First-principles data

GeSiO4 [Cmmm], -1% [100] uniaxial strain by DFT (PBE) -> total energy per atom referenced to zero strain 1.371 meV per atom, uniaxial stress σ (positive in tension) -4.553 GPa